{"compound": "TiIrCoGe", "space_group": "I-4m2", "system": "(100) surface, 5.8 Å film", "method": "vdW-DF-cx", "work function [eV]": 4.02}
{"compound": "rhombohedral Ba2AgSi", "space_group": "R3m, rhombohedral", "system": "(11-20) slab, slab thickness = 6.8 Å", "method": "DFT-LDA", "work function [eV]": 2.02}
{"compound": "monoclinic La3Au2Si4", "space_group": "C2/m, monoclinic", "system": "(0 1 0) slab, slab thickness = 6.4 Å", "method": "DFT (r2SCAN)", "work function [eV]": 3.49}
{"compound": "AuCu2NiSn2", "space_group": "C2/m", "system": "(100) surface, 6.5 Å film", "method": "vdW-DF2", "work function [eV]": 4.65}
{"compound": "trigonal Rh2In3", "space_group": "P-3m1, trigonal", "system": "(0001) slab, slab thickness = 5.5 Å", "method": "r²SCAN+SOC", "work function [eV]": 4.52}
{"compound": "Ca3IrAl3Si2", "system": "(10-10) film, about 12 Å thick (on the ordered crystal's own axes), with Mg for the outermost Ca", "method": "hybrid DFT (HSE06)", "work function [eV]": 4.08}
{"compound": "cubic Ti3Te", "space_group": "Pm-3m, cubic", "system": "(1 1 1) slab, slab thickness = 11.8 Å", "method": "DFT (r2SCAN)", "work function [eV]": 3.84}
{"compound": "monoclinic RhPt8Pd2", "space_group": "C2/m, monoclinic", "system": "(1 0 0) slab, slab thickness = 13.6 Å", "method": "WC", "work function [eV]": 5.05}
{"compound": "monoclinic RbAgInCl6", "space_group": "C2, monoclinic", "system": "(1 0 0) slab, slab thickness = 6.9 Å", "method": "hybrid DFT (HSE06)", "work function [eV]": 7.12}
{"compound": "rhombohedral Pt4B", "space_group": "R-3m, rhombohedral", "system": "(0001) slab, slab thickness = 15.8 Å", "method": "DFT (PBEsol)", "work function [eV]": 5.57}
{"compound": "MgAg3Ga3", "space_group": "R-3m", "system": "(10-11) surface, 12.6 Å film", "method": "DFT (r2SCAN)", "work function [eV]": 4.37}
{"compound": "orthorhombic YRhGe", "space_group": "Pnma, orthorhombic", "system": "(1 1 0) slab, slab thickness = 7.2 Å", "method": "DFT (PBEsol)", "work function [eV]": 3.69}
{"compound": "orthorhombic MnNi5", "space_group": "Cmmm, orthorhombic", "system": "(1 0 0) slab, slab thickness = 5.2 Å", "method": "vdW-DF-cx", "work function [eV]": 4.68}
{"compound": "orthorhombic Rh2ZnB", "space_group": "Cmcm, orthorhombic", "system": "(1 1 0) slab, slab thickness = 5.6 Å", "method": "DFT (r2SCAN)", "work function [eV]": 4.24}
{"compound": "Sc2Ti2CBi2", "system": "(001)-oriented slab, roughly 15 angstroms thick, using the ordered phase's crystallographic axes, outermost scandium atoms replaced by lutetium", "method": "BLYP", "work function [eV]": 2.26}
{"compound": "ScCo", "space_group": "Pm-3m", "system": "(110) surface, 6.5 Å film", "method": "DFT-LDA", "remark": "doubtful", "work function [eV]": 4.33}
{"compound": "monoclinic Co8Pt3", "space_group": "C2/m, monoclinic", "system": "(1 0 0) slab, slab thickness = 11.7 Å", "method": "DFT (r2SCAN)", "work function [eV]": 4.50}
{"compound": "V4N2PAs", "space_group": "P-6m2", "system": "(11-20) surface, 7.5 Å film", "method": "hybrid DFT (HSE06)", "work function [eV]": 4.71}
{"compound": "hexagonal Sc2TeSe", "space_group": "P-6m2, hexagonal", "system": "(11-20) slab, slab thickness = 3.9 Å", "method": "r²SCAN+SOC", "work function [eV]": 3.72}
{"compound": "MgYAl", "space_group": "P-62m", "system": "(10-10) surface, 12.6 Å film", "method": "hybrid DFT (HSE06)", "work function [eV]": 3.29}
{"compound": "orthorhombic LaPdIn4", "space_group": "Cmcm, orthorhombic", "system": "(1 1 0) slab, slab thickness = 8.8 Å", "method": "hybrid DFT (HSE06)", "work function [eV]": 3.58}
{"compound": "hexagonal Be2Hf", "space_group": "P6/mmm, hexagonal", "system": "(11-20) slab, slab thickness = 11.3 Å", "method": "DFT (r2SCAN)", "work function [eV]": 4.31}
{"compound": "monoclinic Au2SnBi2", "space_group": "P2_1/m, monoclinic", "system": "(0 1 0) slab, slab thickness = 8.6 Å", "method": "r²SCAN+SOC", "work function [eV]": 4.16}
{"compound": "Mg3Ir2Ag", "system": "(110)-oriented slab, roughly 11 angstroms thick, using the ordered phase's crystallographic axes, outermost silver atoms replaced by copper", "method": "DFT (r2SCAN)", "work function [eV]": 4.35}